Computed values

Calculations on a neutral N-on-Ga antisite in Sr2RuGaN (P4/mmm) (30-atom cell, from the pure elements) with MACE-MPA-0 (machine-learned potential) yield a formation enthalpy of 1.59 eV. Calculations on a neutral missing C atom (V(C)) (site 5 of 7) in Hf4Zr3C7 (hafnium zirconium carbide) (No. 160) (42-atom cell, from the pure elements) with GGA-PBEsol yield a formation enthalpy of 1.02 eV. Calculations on a neutral missing Ti atom (V(Ti)) (8-fold site) in Ti7Nb3Ga3Sb3 (titanium niobium gallium antimonide) (No. 189) (32-atom cell, from the pure elements) with GGA-PBEsol yield a formation enthalpy of 1.80 eV. With PET-OMat-S (machine-learned potential), we obtain for a neutral missing Zn atom (V(Zn)) (next to 3 Se and 1 Te) in Cd5Zn3Se2Te6 (No. 160) (48-atom cell, from the pure elements) a formation enthalpy of 1.86 eV.